Simulation summary

r²SCAN+rVV10 run on TlInP2S7 (C2) finished: atomic volume = 24.3 A^3/atom
r²SCAN+U run on Ba2PuO5(OH) (P1) finished: atomic volume = 16.1 A^3/atom
r2SCAN run on BaLaAu3 (Cmcm) finished: atomic volume = 28.3 A^3/atom
r2SCAN run on Zr4CoAu (P4/mmm) finished: atomic volume = 19.9 A^3/atom
r2SCAN run on Ba8PtAg2In (P2/m) finished: atomic volume = 51.8 A^3/atom
r2SCAN run on Sc2Zr4Ge3C3 (C2/c) finished: atomic volume = 16.6 A^3/atom
r2SCAN run on Au3In2Sn (P21/m) finished: atomic volume = 22.7 A^3/atom
r2SCAN run on Zr2Pd4Zn3 (C2/m) finished: atomic volume = 15.8 A^3/atom
r²SCAN+rVV10 run on Rb3Bi3USe8 (R-3m) finished: atomic volume = 33.4 A^3/atom
r2SCAN run on Y4Ir2InGe4 (C2/m) finished: atomic volume = 20.5 A^3/atom
r2SCAN run on FrSeF6 (R-3m) finished: atomic volume = 19.3 A^3/atom
r2SCAN run on Nb4MoMn (P4/mmm) finished: atomic volume = 16.4 A^3/atom